B atom dissolved interstitially in amorphous WSi2, relaxed from the largest voids, mean over sites by RPBE on r2SCAN geometries (remark: the same calculation in r2SCAN missed its lab check; a learned potential made the glass; other atoms move most in some hops; single hops understate the barrier to diffusion) => single-hop diffusion barrier, easiest hop 0.86 eV, solution energy at the transition state of the lowest-barrier hop (bulk B reference) 1.26 eV
transition state of the gas-phase ligand exchange Nb((CH3)3CN)(N(CH3)2)3 + SiH2I2 → Nb((CH3)3CN)(N(CH3)2)2I + SiH2IN(CH3)2, singlet path, step 2 of 2 by ωB97X-D3(BJ) => Si–N distance (bond formed in the reaction) 1.89 Å, Mayer bond index of the Si-N bond that the reaction creates 0.74
diffusion of the pair of substitutional P and a vacancy on Si sites along the Σ11 (113)[1-10] symmetric tilt grain boundary in fluorite NiSi2 by DFT (PBEsol) (remark: not checked against measurements) => migration barrier along [1-10] 1.42 eV, migration barrier along [33-2] 2.30 eV, lowest activation energy for migration along the boundary minus that in the bulk 0.10 eV, migration barrier in the easiest direction minus the bulk's, plus the segregation energy -0.75 eV
gaseous HCN, name: hydrogen cyanide by binary-encounter-Bethe (BEB) theory on G0W0 levels//ωB97X-D3(BJ) (remark: not checked against measurements) => electron energy at the peak of the ionisation cross section 84 eV
cubic ordered ZnSe0.25S0.75 (space group P-43m), Bi-for-S substitution (Bi_S), an ordered alloy by r2SCAN with HSE06 band edges (remark: this method missed its lab check on levels) => 0–0 transition energy for hole capture starting from charge state -1 1.69 eV, relaxation energy E_rel (hole capture, initial charge -1) 0.35 eV, average phonon energy for hole capture in charge state -1 24 meV, lower limit on the Huang–Rhys factor for hole capture by a center of charge -1 14.6, classical energy barrier for hole capture by multiphonon emission at charge -1 1.30 eV, PL FWHM (300 K, hole capture, initial charge -1) 0.33 eV
cubic HfC (space group Fm-3m), F at a vacancy trap on the Hf sublattice, F next to 5 Hf and 1 C, host C displaced off the lattice sites by DFT (r2SCAN) => smallest ħω of the three localized F modes in a rigid host lattice 30 meV, F LVM energy (middle of 3 modes, fixed host) 30 meV, highest vibrational mode energy ħω of F (host atoms fixed) 37 meV
GaAs, Zn–Ga complex (Zn_Ga–Ga_As), charge 0, spin 1/2, about Cs symmetry, nucleus: As with 4 Ga at 2.45 to 2.46 Å, 4.02 Å from the atom with the most spin, mean of 2 alike by DD-PBE0 on HSE06 geometries (remark: probably depends on the cell's size; the isotropic part lacks core polarization) => isotropic part of the ⁷⁵As hyperfine interaction 23.8 MHz, ⁷⁵As dipolar hyperfine coupling A_dip (A∥ = A_iso + 2A_dip) 22.7 MHz
protolytic elimination of HF from PtF6 + N2H4 to form Pt(NH2NH)F5 in the gas phase by transition-state theory with Eckart tunneling on ωB97M-V//ωB97X-D3(BJ) (remark: this method missed its lab check on rates; in ωB97M-V at 300 °C it's limited by collisions, so only an upper bound; overstated, as the saddle lies below the reactants; strong spin-orbit coupling is left out) => decadic logarithm of the reaction rate constant in cm³ per molecule per second at 100 °C in the high-pressure limit -9.4, decadic logarithm of the reaction rate constant in cm³ per molecule per second at 200 °C in the high-pressure limit -9.3, decadic logarithm of the reaction rate constant in cm³ per molecule per second at 300 °C in the high-pressure limit -9.3, decadic logarithm of the reaction rate constant in cm³ per molecule per second at 400 °C in the high-pressure limit -9.3